NiAs-type MgSe (space group P63/mmc)
functional: revTPSS
relative energy (rocksalt phase = 0): 12.85 meV/atom